RbPbCl3 (rubidium lead chloride) in Cmcm | r2SCAN+rVV10 | theoretical Eg^dir: 3.73 eV
GdVO4 in I41/amd | HSE06 | theoretical Eg^dir: 4.52 eV
BaMgS2 (barium magnesium sulfide) in Pnma | HSE06 | theoretical Eg^dir: 2.90 eV
MnFeIn2O6 (manganese iron indium oxide) in Pc | HSE06 | theoretical Eg^dir: 2.05 eV
LaTa2NbN6 in P21/c | r2SCAN | theoretical Eg^dir: 1.65 eV
Ag2GaIO6 in R3 | HSE06 | theoretical Eg^dir: 1.72 eV
In2AlAsP2 in I-4m2 | r2SCAN+rVV10 | theoretical Eg^dir: 1.39 eV
Al2O3 (aluminum oxide) in P61 | HSE06 | theoretical Eg^dir: 6.35 eV [experiment: Al2O3 (sapphire, R-3c): band gap = 9.0 eV (300 K)]